Calculated properties

amorphous HfO2 with 6.7 OH per nm², HfCl4 adsorbed on a full inhibitor layer of HCOOH (bound by HCOOH + OH* → CHO2* + H2O; 6.7 per nm²), 1.19 nm² cell, gas at 10 Pa by transition-state theory on r2SCAN+rVV10 (remark: not checked against measurements; one patch of a glass that a learned potential made; with estimated vibrations) -> log10 of the equilibrium fractional coverage by the intact molecule, ignoring reactions (250 °C) -3.2
clean W(110), WF6 adsorbed on a full inhibitor layer of acetic acid (bound by AcOH → C2H3O2* + ½ H2; 7.4 per nm²), 1.48 nm² cell, gas at 10 Pa by transition-state theory on r2SCAN+rVV10 (remark: not checked against measurements; the adsorbed precursor is ionized, so this holds only at about one per cell; with estimated vibrations) -> log10 of the equilibrium fractional coverage by the intact molecule, ignoring reactions (400 °C) -5.1
bare TiN(100) slab, Mo(CO)6 adsorbed on a full inhibitor layer of CF3COOH (bound by CF3COOH → C2O2F3* + ½ H2; 5.6 per nm²), less one molecule per cell,, 1.78 nm² cell, gas at 10 Pa by transition-state theory on r2SCAN+rVV10 (remark: not checked against measurements; with estimated vibrations) -> log10 of the equilibrium fractional coverage by the intact molecule, ignoring reactions (250 °C) -6.1